the FePt4 (110) surface [I4/m, #87] (d_slab = 4.3 Å) was studied in HISS (remark: doubtful: the cells may be in different spin or electronic states, so their differences needn't come from the stated change), where its vacuum work function equals 5.1 eV.